We ran r2SCAN+rVV10 on monoclinic C9H13NO4 in #4 and found that its average QTAIM atomic volume of C is 8.7 Å3, its average QTAIM atomic volume of H is 6.4 Å3, its average QTAIM atomic volume of O is 13.8 Å3 and its average QTAIM atomic volume of N is 16.1 Å3. We ran r2SCAN+U on tetragonal InNiLiF6 in #102 and found that its electron occupation of the 2p subshell per fluorine atom is 5.7 and its normalized first moment of the occupied F 2p projected density of states about the VBM is -2.64 eV.